Compound & Space group & System & Functional & Remark & Result \\
\hline
oxygen vacancy (V_O) in amorphous indium gallium zinc oxide with In:Ga:Zn = 2:1:2 & - & mean across samples & DD-PBE0 + transition-state theory with r2SCAN prefactors & a learned potential made the glass; not checked against measurements & log₁₀ D$_q$ (cm² s⁻¹), q = +2, at 100 °C -21.2 \\
reaction Mo((CH3)3CNH2)((CH3)3CN)(NH)* → Mo((CH3)3CN)(NH)* + (CH3)3CNH2* on Mo/N-terminated β-Mo2N(001) & - & - & harmonic transition-state theory on RPBE//rev-vdW-DF2 & - & log10 of the forward rate coefficient in s⁻¹ at 200 °C 11.2; log10 of the forward rate coefficient in s⁻¹ at 300 °C 11.8; log10 of the forward rate coefficient in s⁻¹ at 400 °C 12.2 \\
unmodified nickel (111) & - & ordered monolayer of the alcohol C4H10O (R-OH → RO* + ½ H2, R = butyl), 4.81 × 10¹⁴ molecules/cm², 1 per cell & r2SCAN+rVV10 on rev-vdW-DF2 geometries & not checked against measurements; uncertain by about 0.2 μB & adsorption-induced change in the spin magnetic moment of the ferromagnetic slab -0.2 μB per molecule \\
L1₂ Al$_3$Sc Σ3 (112)[1$\bar{1}$0] symmetric tilt grain boundary with Ti replacing Al & - & solute coverage 0.61 atoms/nm² & r2SCAN + Landauer transport & this method missed its lab check on pure metals' clean boundaries; may not be converged & RA_doped − RA_clean -0.050 fΩ m²; area-normalized resistance 1.73 fΩ m²; mean electron reflection probability 49.3 %; area-normalised Landauer conductance, G/A 0.2854 ×10¹⁵ S/m² \\
the reaction CH2N* → CH2* + N* on Al-terminated D023-ZrAl3(110) & - & - & rev-vdW-DF2 & this method missed its lab check & E$_{TS}$ − E$_{IS}$, with the adsorbed reactant as initial state 1.33 eV \\
In-Ga-Zn oxide (amorphous, 3:2:1 metal atomic ratio) & - & O atom (bonded to 2 In, 1 Ga and 1 Zn at 1.86 to 2.40 Å), quenched structure 4, no defects & r2SCAN meta-GGA & such values missed their lab check; a learned potential made the glass & ¹⁷O QCC (C_Q) 3.68 MHz; asymmetry η$_Q$ of the quadrupole coupling tensor 0.43 \\
Pt2Si & I4/mmm & free-standing 0.63 nm diameter [100] nanowire, 8 atoms per repeat, as Pt5Si3 & r2SCAN meta-GGA & not checked against measurements; partly reconstructed from the ideal cut & per-atom excess energy E$_{exc}$ vs. bulk (0 K, extra atoms vs. diamond Si) 1.031 eV per atom; surface energy per nominal area at 0 K (excess atoms referenced to diamond-cubic Si) 1.69 J m-2 \\
gaseous 2-C4F8 & - & name: (E)-octafluoro-2-butene & binary-encounter-Bethe (BEB) theory on G0W0 levels//ωB97X-D3(BJ) & not checked against measurements & electron impact energy at maximum σ$_{ion}$ 117 eV \\
dangling bond on a Si atom bonded to three N, with S added, near the interface of SiO$_2$ on Si$_3$N$_4$ & - & 6.8 Å from interface 1 on the amorphous Si$_3$N$_4$ side & HSE06 hybrid DFT & one site in one model; the passivant doesn't stay bonded at the defect; the defect moves or rebonds away from this site; its rebonding leaves an atom further out short of a bond & integrated spin density in charge state +3 0.00 μ_B; S–N bond length, the shortest bond of the S atom, in charge state +3 1.707 Å; intrinsic atomic orbital (IAO) partial charge of S in charge state +3 0.46 e \\
alpha-GaN & - & Al$_{\mathrm{Ga}}$-Mg$_{\mathrm{Ga}}$ associate, charge 0, spin 1/2, about C1 symmetry, nucleus: Ga with 4 N at 1.91 to 1.96 Å, 1.91 Å from the atom with the most spin, the higher in isotropic coupling's size of 2 such & PBEsol on HSE06 geometries & may not be the lowest state of this charge; not fully relaxed; the cell is far too small for this state; not a gapped ground state in this method; the isotropic part lacks core polarization & gallium-69 contact hyperfine constant -16.5 MHz; axial hyperfine coupling constant b of ⁶⁹Ga (with A∥ = a + 2b) 0.55 MHz \\
bare Pt(111) & - & reaction Ti(NMe2)4 → Ti(NMe2)3* + NMe2* (dissociative adsorption), 1.07 nm² cell & r2SCAN+rVV10 & its electronic state is in doubt; other bonds change too; the saddle covers only a later part of the step & ZPE correction to the activation barrier, relative to the adsorbed state -0.02 eV; ΔZPE of the transition state relative to the separated reactants 0.00 eV \\
HfSi2 & Cmcm & C49 structure, axes c < a < b, in tension along [010], other stresses relaxed & DFT (PBEsol) & not checked against measurements & engineering tensile strain at peak stress 21.4 % \\